FeCoB2 [Amm2] by PBEsol => V/N 7.6 Å³/atom
Ra2ZrSnO6 [Fm-3m] by r2SCAN => lattice parameter along the a axis 8.419 Å